Task: estimate the DFT (r2SCAN) result for Zn at the Σ9 (114)[1-10] symmetric tilt grain boundary in bcc W (most stable site, one solute atom per 0.85 nm²).
Answer: distance from the Zn solute to the nearest W atom 2.60 Å, net Bader charge of the Zn solute -0.38 e and V_Voronoi of the Zn solute 15.1 Å^3